HSE06+BSE run on monoclinic O5 Sc2 Sr2 (C2/m, #12) finished: refractive index at 589 nm including excitonic effects = 2.049
PBEsol+D3 run on monoclinic Al2 Cu2 S1 Se1 Te2 (C2, #5) (remark: doubtful: it includes the strain energy of another functional's geometry) finished: formation energy from the elements = -0.46 eV/atom